According to rVV10, a (0001)-oriented surface of hexagonal uranium sesquinitride (17.0 Å thick) has an E<sub>vac</sub> − E<sub>F</sub> of 4.22 eV. According to vdW-DF3-opt1, a (010)-oriented surface of Zr<sub>2</sub>Ta<sub>2</sub>MoC<sub>5</sub> (Imm2) (9.0 Å thick) has an E<sub>vac</sub> − E<sub>F</sub> of 3.76 eV. According to DFT-PBEsol, a (100) surface slab of ferric oxide (Fe<sub>2</sub>O<sub>3</sub>) (about 10 Å thick, with vanadium in place of the outermost iron) has an E<sub>vac</sub> − E<sub>F</sub> of 5.25 eV. According to hybrid DFT (HSE06), a (110)-oriented surface of Rh<sub>3</sub>CoGa<sub>4</sub> (P4/mmm) (4.2 Å thick) (remark: doubtful: the k-mesh, or the interpolation on it, may be too coarse) has an E<sub>vac</sub> − E<sub>F</sub> of 4.74 eV.